{"formula": "PtY6P2Se3", "sg": "No. 12", "xc": "r2SCAN", "interband ε2 (3 eV)": 5.8, "interband ε2 (5 eV)": 7.7}
{"formula": "Ga2Zn2LaCa", "sg": "No. 164", "xc": "r2SCAN", "interband ε2 (0.5 eV)": 36, "interband ε2 (0.75 eV)": 28, "interband ε2 (1 eV)": 34, "interband ε2 (1.25 eV)": 30, "interband ε2 (1.5 eV)": 23, "interband ε2 (2 eV)": 17}
{"formula": "Rh2MnMo", "sg": "No. 139", "xc": "r2SCAN", "interband ε2 (3 eV)": 32, "interband ε2 (5 eV)": 8.7}
{"formula": "Au7Ag5", "sg": "No. 12", "xc": "r2SCAN", "interband ε2 (0.5 eV)": 101, "interband ε2 (0.75 eV)": 28, "interband ε2 (1 eV)": 11, "interband ε2 (1.25 eV)": 5.7, "interband ε2 (1.5 eV)": 3.3, "interband ε2 (2 eV)": 1.5}
{"formula": "Au3YSi2", "sg": "No. 12", "xc": "r2SCAN", "interband ε2 (0.5 eV)": 66, "interband ε2 (0.75 eV)": 41, "interband ε2 (1 eV)": 31, "interband ε2 (1.25 eV)": 30, "interband ε2 (1.5 eV)": 25, "interband ε2 (2 eV)": 18}
{"formula": "Pd5Sc2Ge", "sg": "No. 55", "xc": "r2SCAN", "interband ε2 (3 eV)": 15, "interband ε2 (5 eV)": 8.7}
{"formula": "Ru3W", "sg": "No. 221", "xc": "r2SCAN", "interband ε2 (3 eV)": 29, "interband ε2 (5 eV)": 12}
{"formula": "OsCeSi3", "sg": "No. 107", "xc": "r2SCAN", "interband ε2 (3 eV)": 17, "interband ε2 (5 eV)": 11}
{"formula": "Ru3CoY2", "sg": "No. 166", "xc": "r2SCAN", "interband ε2 (3 eV)": 15, "interband ε2 (5 eV)": 7.7}
{"formula": "AsTeSe3", "sg": "No. 11", "xc": "r²SCAN+rVV10", "interband ε2 (3 eV)": 21, "interband ε2 (5 eV)": 4.5}
{"formula": "Ni8NbSc3", "sg": "No. 160", "xc": "r2SCAN", "interband ε2 (0.5 eV)": 113, "interband ε2 (0.75 eV)": 69, "interband ε2 (1 eV)": 49, "interband ε2 (1.25 eV)": 49, "interband ε2 (1.5 eV)": 52, "interband ε2 (2 eV)": 22}
{"formula": "RhPt2Ge", "sg": "No. 123", "xc": "r2SCAN", "interband ε2 (3 eV)": 26, "interband ε2 (5 eV)": 8.2}
{"formula": "ZrAsTe", "sg": "No. 71", "xc": "r2SCAN", "interband ε2 (0.5 eV)": 25, "interband ε2 (0.75 eV)": 20, "interband ε2 (1 eV)": 16, "interband ε2 (1.25 eV)": 19, "interband ε2 (1.5 eV)": 16, "interband ε2 (2 eV)": 12}
{"formula": "NdPd2O4", "sg": "I41/a", "xc": "r2SCAN", "interband ε2 (3 eV)": 5.4, "interband ε2 (5 eV)": 3.8}
{"formula": "MoVTa2", "sg": "No. 225", "xc": "r2SCAN", "interband ε2 (3 eV)": 21, "interband ε2 (5 eV)": 14}
{"formula": "Rh2Sc7Se2", "sg": "No. 44", "xc": "r2SCAN", "interband ε2 (0.5 eV)": 53, "interband ε2 (0.75 eV)": 41, "interband ε2 (1 eV)": 35, "interband ε2 (1.25 eV)": 27, "interband ε2 (1.5 eV)": 18, "interband ε2 (2 eV)": 12}
{"formula": "Zn3Cu2Zr", "sg": "No. 191", "xc": "r2SCAN", "interband ε2 (3 eV)": 11, "interband ε2 (5 eV)": 11}
{"formula": "Ni7CaSr2B2", "sg": "No. 166", "xc": "r2SCAN", "interband ε2 (3 eV)": 10, "interband ε2 (5 eV)": 6.4}
{"formula": "HfCo6Ge6", "sg": "P6/mmm", "xc": "r2SCAN", "interband ε2 (3 eV)": 14, "interband ε2 (5 eV)": 15}
{"formula": "Ti2Ni2Ga", "sg": "Immm", "xc": "r2SCAN", "interband ε2 (3 eV)": 17, "interband ε2 (5 eV)": 9.2}
{"formula": "Y7Rh2Te2", "sg": "Imm2", "xc": "r2SCAN", "interband ε2 (0.5 eV)": 50, "interband ε2 (0.75 eV)": 36, "interband ε2 (1 eV)": 32, "interband ε2 (1.25 eV)": 25, "interband ε2 (1.5 eV)": 17, "interband ε2 (2 eV)": 11}
{"formula": "InZn4La2Si3", "sg": "No. 115", "xc": "r2SCAN", "interband ε2 (0.5 eV)": 45, "interband ε2 (0.75 eV)": 49, "interband ε2 (1 eV)": 42, "interband ε2 (1.25 eV)": 30, "interband ε2 (1.5 eV)": 26, "interband ε2 (2 eV)": 25}
{"formula": "Nb10Si6B", "sg": "P-31m", "xc": "r2SCAN", "interband ε2 (0.5 eV)": 67, "interband ε2 (0.75 eV)": 58, "interband ε2 (1 eV)": 40, "interband ε2 (1.25 eV)": 34, "interband ε2 (1.5 eV)": 27, "interband ε2 (2 eV)": 24}
{"formula": "YScZn4", "sg": "F-43m", "xc": "r2SCAN", "interband ε2 (3 eV)": 10, "interband ε2 (5 eV)": 11}